## Si(110) with one H on every top Si atom and 6.4 per nm² of further H added, recoil ejection of H from the surface, outermost H atom with 1 H-Si bond to the surface, recoil along the outward surface normal, 1.25 nm² cell, 0 K
r2SCAN results
pre-kick H-Si surface-attachment bond length: 1.49 angstrom
initial Bader charge of the H recoil atom: -0.63 e